Calculated properties

* Mo(110), with half a layer of O in threefold hollows (2×1), reaction Ti(NMe2)4 → Ti(NMe2)3* + NMe2* (dissociative adsorption), 1.12 nm² cell: r²SCAN+rVV10 net Bader charge of the reacting Mo atom at the saddle point 0.69 e, net Bader charge of the reacting O atom at the saddle point -1.20 e, net Bader charge of the reacting Ti atom at the saddle point 2.13 e, net Bader charge of the reacting N atom at the saddle point -1.18 e
* amorphous In-Ga oxide (In:Ga = 3:1), O atom (neighbours In at 2.11 Å (which has 5 O), In at 2.12 Å (6 O), In at 2.21 Å (6 O), In at 2.45 Å (6 O)), defect-free, quenched sample 2, 1 eV broadening, energy scale calibrated to ZnO's measured peak: LAK with a full core hole on r²SCAN geometries (remark: not checked against measurements; a learned potential made the glass) cross section at the 1st of 2 maxima in the O K-edge NEXAFS spectrum 1.23 Mb, peak absorption cross section at the oxygen K edge (2nd peak out of 2) 0.97 Mb
* polar orthorhombic (Pca21) ZrO2 with Sr on 6.25% of the cation sites and compensating vacancies on 3.12% of the O sites, (001) film, ε_xx = ε_yy = +2%, single SQS cell (Zr30Sr2O62): r²SCAN+rVV10 mean Bader charge on Sr atoms 1.60 e, mean Bader charge on Zr atoms 2.68 e, mean Bader charge on O atoms -1.35 e
* amorphous InZnO_x (In/Zn = 1/3), O atom (neighbours Zn at 1.94 Å (which has 5 O), In at 2.08 Å (5 O), In at 2.16 Å (6 O)), quenched sample no. 2, free of defects, convolved with a 1 eV broadening function, energies calibrated on the observed peak of ZnO: LAK with a full core hole on r²SCAN geometries (remark: not checked against measurements; a learned potential made the glass) cross section at the 1st of 3 maxima in the O K-edge NEXAFS spectrum 0.77 Mb, peak absorption cross section at the oxygen K edge (2nd peak out of 3) 0.95 Mb, O K-edge XANES peak cross-section (peak 3 of 3) 0.36 Mb
* reaction ZrI2* + H* → ZrI* + HI* on Si-terminated ZrSi2(021) (axes c < a < b): harmonic transition-state theory on RPBE//rev-vdW-DF2 (remark: probably too high; only an estimate, as no saddle converged) log10 of the forward rate constant in site⁻¹ s⁻¹ at 200 °C and unit coverages -4.8, log10 of the forward rate constant in site⁻¹ s⁻¹ at 300 °C and unit coverages -1.5, log10 of the forward rate constant in site⁻¹ s⁻¹ at 400 °C and unit coverages 0.8, common logarithm of the rate constant of the back reaction in s⁻¹ per site, at 300 °C and unit coverages 13.1
* the gas-phase dissociative electron attachment e⁻ + Ir(NO) → Ir + NO⁻: CCSD(T)//ωB97X-D3(BJ) (remark: not checked against measurements; some of this molecule's thresholds have a large triples correction; includes a large, rough spin-orbit shift) thermodynamic threshold (T = 0 K) 2.91 eV
* substrate-free Hf0.5Zr0.5O2 film with a thickness of 6 cation layers, cut parallel to the (001) plane of the polar Pca21 crystal, polar axis c, Hf and Zr in alternate planes, 1×2 cell, with 2 × (OH⁻ added on the positive face and H⁺ added on the negative face), doped with 2 Y for Hf and 1 O vacancy per 53 Å² cell, dopants in the outermost cation layer at the polarization's negative face: one-shot HSE06 on r²SCAN+rVV10 orbitals and geometries (remark: not checked against measurements; sensitive to the arrangement of H; the k-mesh can miss a band edge) ionization energy (IE) of the surface toward which the polarization points 7.51 eV, ionisation potential at the negatively polarised face 7.32 eV, electron affinity of the positive polar surface 2.20 eV, P− surface electron affinity 2.01 eV, calculated bandgap (counting any surface states) 5.32 eV
* gas-phase dissociative ionization e⁻ + GaBr3(NCMe) → GaBr2(NCMe)⁺ + Br + 2 e⁻, NCMe: acetonitrile: PBE0-D3(BJ)//ωB97X-D3(BJ) (remark: not checked against measurements) thermodynamic threshold (T = 0 K) 9.94 eV
* clean RuO2(110) surface with an adsorbed Ru_2 cluster, lowest-energy structure found, unreacted with the surface: r²SCAN+rVV10 (remark: this method missed its lab check; rests on an intact structure that is metastable against reacting with the surface; the slab's magnetism may be an artefact) energy gain per atom on clustering of isolated adatoms (positive if clustering is favourable) 0.76 eV, E_(N−1) + E_1 − E_N (adsorbed clusters and isolated adatom) 1.52 eV, formation energy per atom with respect to bulk metal 2.32 eV, E_b/n relative to isolated gas-phase atoms (positive = bound) 4.35 eV
* In2O3 with an amorphous structure, In atom (bonded to 6 O; 2.95 Å from the defect) at interstitial H (charge +1; as a hydroxyl; nearest metals In at 2.5 Å, In at 2.6 Å, In at 2.9 Å, In at 3.1 Å and In at 3.3 Å): r2SCAN (remark: not checked against measurements; a learned potential made the glass; the structure isn't a minimum in HSE06; without the cell's charged background, about 0.2 eV higher per unit of positive charge; with the core hole its sign may differ) initial-state In 1s core-level binding energy shift relative to the In average in the defect-free film 0.15 eV, initial-state ΔBE(In 1s) vs. the same atom without the defect 0.09 eV
* *SiH2F → *SiHF + *H on t-WSi2(112) (tetragonal phase, Si-terminated): harmonic transition-state theory on r²SCAN+rVV10//rev-vdW-DF2 (remark: the same calculation in rev-vdW-DF2 missed its lab check on barriers; the surface itself rearranges) common logarithm of the rate constant of the back reaction in s⁻¹ per site, at 300 °C and unit coverages 3.3
* a-In–Ga–Zn–O with cation ratio In:Ga:Zn = 1:3:6, Ga atom (neighbours O at 1.80, 1.84 and 1.93 Å; H at 1.60 Å; nearest metal Zn at 2.95 Å; 1.6 Å from the defect) at interstitial H (charge -1; as H on metal; nearest metals Ga at 1.6 Å, Zn at 1.9 Å, Zn at 2.6 Å, Ga at 2.7 Å and Ga at 3.1 Å): r²SCAN ΔSCF (remark: not checked against measurements; a learned potential made the glass; usually not the lowest form at this charge; without the cell's charged background, about 0.2 eV higher per unit of positive charge) Ga 2p core-level binding energy shift relative to the Ga average in the defect-free film -0.29 eV
* Cu2O(100) surface bearing 5.6 bridging OH groups per nm², representing the native oxide of copper, butylphosphonic acid adsorbed, slab cell with a surface area of 1.43 nm²: r²SCAN+rVV10 minimum interatomic distance between H of the adsorbed molecule and O of the substrate surface 1.61 Å, minimum interatomic distance between O of the adsorbed molecule and H of the substrate surface 1.75 Å, Δd_max(O–H)/d_0 upon adsorption 4 %, net charge of the adsorbed molecule by Bader charge analysis -0.05 e
* amorphous InGaZnO4 (cooled at 270 K/ps), O atom (bonded to 1 In and 2 Ga at 1.83 to 2.25 Å), defect-free, quenched sample 8: HSE06 on r²SCAN geometries (remark: such values missed their lab check; a learned potential made the glass; the sign means little, as η is near 1) oxygen-17 quadrupolar coupling C_Q -3.94 MHz
* Ru adatom on free-standing 1H-WSe2 monolayer with a W monovacancy, at the global energy minimum: r²SCAN+rVV10 h above the central plane of the sheet 0.00 Å, Bader partial charge of ruthenium 0.34 e, Hirshfeld atomic spin moment, Ru 0.00 μB, net magnetic moment (spin) 0 μB, minimum Ru–Se separation 2.42 Å, minimum Ru–W separation 3.06 Å
* gaseous HfF(NMe2)⁻, doublet, anion of: (dimethylamido)fluorohafnium: ωB97X-D3(BJ) Hirshfeld charge on Hf -0.21 e, Hirshfeld charge on F -0.36 e, net charge on the dimethylamino ligand from Hirshfeld population analysis -0.43 e, Hf Hirshfeld spin population 0.97, F Hirshfeld spin population 0.00, Hirshfeld spin on the dimethylamide ligand 0.03